Relaxed structures from a DFT study of Cd on Si's site in SiO2 (P3221)

They can include metastable forms, forms that only their symmetry keeps from distorting, and reference structures, such as a clean host or a free molecule. Many lattices were held, and may come from another functional. Learned potentials proposed many of the starting structures, and made any amorphous part.

A supercell with the defect (1 Cd, 96 O and 47 Si atoms, charge +2, net moment 2 μB), relaxed in HSE06:
144
Lattice="-12.2981 4.2602 0 -2.4596 -12.7805 0 7.3788 4.2602 10.8321" pbc="T T T"
Si -3.661 -6.172 0.027
Si -10.988 -2.026 0.008
Si -1.185 -2.016 0.007
Si -8.54 2.22 0.016
O -4.597 -10.301 0.622
O -6.983 -6.01 0.638
O -2.16 -6.022 0.589
O -4.633 -1.809 0.649
O -12.019 2.517 0.63
O -7.093 2.494 0.645
O -9.554 -1.759 0.677
O -11.45 -5.585 0.844
O -12.008 -2.552 1.144
O -9.362 -6.873 1.187
O -4.567 -6.715 1.239
O -7.09 -2.512 1.153
O -2.183 -2.495 1.183
O -9.567 1.744 1.157
O -4.609 1.817 1.152
O -2.25 -11.217 1.503
Si -1.165 -6.532 1.758
Si -3.656 -2.323 1.823
Si -8.525 -2.243 1.82
Si -11.025 1.999 1.793
Si -6.071 2.018 1.801
Si -3.835 -10.829 1.922
Si -6.042 -6.511 1.854
Si -10.688 -6.545 2.003
O -1.679 -7.971 2.327
O -11.558 -7.835 2.355
O 0.735 -3.622 2.45
O -6.558 0.633 2.449
O -6.557 -7.913 2.454
O -4.143 -3.721 2.464
O -9.024 -3.63 2.485
O -1.966 0.606 2.491
O -1.091 -5.449 2.948
O 1.351 -1.094 2.907
O -6.021 3.155 2.943
O -3.527 -9.688 2.99
O -6.044 -5.412 3.03
O -3.666 -1.252 3.038
O -8.441 -1.118 2.973
O -10.69 -5.515 3.215
Si -10.022 4.305 3.548
Si -7.521 -8.516 3.603
Si -2.565 -8.507 3.572
Si -0.174 -4.29 3.604
Si -7.5 0.023 3.609
Si -5.08 -4.282 3.658
Si -9.835 -4.224 3.734
Si -2.784 -0.094 3.702
O -3.485 -7.334 4.14
O -8.451 -7.346 4.218
O -8.421 1.181 4.247
O 1.367 1.201 4.191
O -1.121 -3.179 4.283
O -10.853 -3.145 4.328
O -5.978 -3.112 4.302
O -3.693 1.042 4.378
O -1.64 -9.106 4.737
O 0.788 -4.905 4.742
O -9.066 3.699 4.681
O -4.181 -4.919 4.843
O -1.734 -0.673 4.772
O -6.569 -0.599 4.77
O -4.143 3.608 4.758
O -8.859 -4.804 4.871
Si -8.48 -6.272 5.43
Si -3.603 -6.317 5.389
Si 1.316 -6.246 5.445
Si -6.062 -1.969 5.432
Si -1.163 -2.035 5.416
Si -8.527 2.344 5.355
Si 1.306 2.279 5.396
Si -3.67 2.238 5.462
O 0.299 -1.754 6.026
O -7.076 2.708 5.969
O -7.016 -6.146 6.072
O -2.175 -6.047 6.071
O -9.542 -1.702 6.116
O -4.613 -1.718 6.11
O -2.199 2.448 6.071
O 2.754 2.495 6.051
O -4.582 -7.004 6.48
O 2.79 -2.408 6.543
O 0.277 1.769 6.523
O -7.075 6.025 6.545
O 0.303 -6.755 6.586
O -2.145 -2.51 6.615
O -7.068 -2.431 6.613
O -4.678 1.826 6.651
Si -6.018 -6.769 7.157
Si -1.152 -6.522 7.227
Si -8.532 -2.24 7.245
Si -3.593 -2.238 7.234
Si 1.32 -2.218 7.186
Si -1.159 1.984 7.217
Si 3.771 2.001 7.202
Si -6.161 2.134 7.157
O -6.865 0.734 7.608
O -4.147 -3.644 7.848
O 0.841 -3.624 7.817
O -4.172 4.69 7.823
O -1.659 -7.895 7.89
O -9.023 -3.621 7.894
O -1.65 0.589 7.874
O 3.255 0.627 7.862
O -5.83 -5.693 8.351
O -1.071 -5.369 8.357
O 1.373 -1.117 8.365
O -6.131 3.099 8.444
O -1.071 3.107 8.372
O 3.854 3.123 8.357
O 3.832 -5.402 8.459
O -3.529 -1.186 8.464
Si 4.549 -4.03 8.832
Si -4.981 -4.49 8.909
Si 2.315 -8.528 9.022
Si -0.095 -4.249 8.974
Si 2.288 0.041 9.012
Si -5.116 4.206 9.046
Si -0.146 4.251 9.029
Si -2.558 -0.02 9.055
O -6.115 -3.312 9.306
O -1.013 -3.105 9.642
O 1.337 1.182 9.625
O 1.372 -7.396 9.668
O 3.632 -3.026 9.655
O -3.509 1.109 9.687
O -5.997 5.4 9.668
O -1.096 5.401 9.657
O -6.516 0.021 9.96
O 0.847 -4.873 10.129
O -4.148 -4.884 10.213
O -1.636 -0.646 10.224
O 3.198 -0.54 10.223
O -4.175 3.595 10.2
O 5.706 3.639 10.192
O 0.77 3.657 10.216
Si 1.298 -6.258 10.796
Si -1.039 -2.013 10.816
Cd -5.94 -1.825 10.826
Si 1.287 2.26 10.828
